| formula | space group | case | method | result |
|---|---|---|---|---|
| orthorhombic MnCH₃PO₃·H₂O | Pnma, #62 | - | r2SCAN+rVV10 | density 2.35 g/cm³; energy above competing phases 40 meV/atom; cohesive energy 4.44 eV/atom |
| TlRuO4 | P21/c | - | DFT (r2SCAN) | formation energy -0.94 eV/atom |
| rhombohedral Cs₂Cu₃TiF₁₂ | R3̄m, #166 | - | r2SCAN+U | bulk modulus 40 GPa |
| SrGaRuO5 | C2/c | - | DFT (r2SCAN) | formation energy -2.00 eV/atom |
| monoclinic Ru₃AlSb₄ | Pm, #6 | - | r2SCAN+rVV10 | formation energy -0.09 eV/atom |
| rhombohedral Mg₄CdZnNiO₇ | R3m, #160 | - | r2SCAN+U | bulk modulus 172 GPa |
| tetragonal LiCoF₄ | I4₁md, #109 | - | r2SCAN+U | largest altermagnetic splitting 0.27 eV; mean altermagnetic splitting 0.061 eV; lead of the best altermagnetic order over the best other 6.1 meV per magnetic atom |
| GaSe | Iba2 | (310) surface | r2SCAN+rVV10 | surface energy 0.49 J/m2 |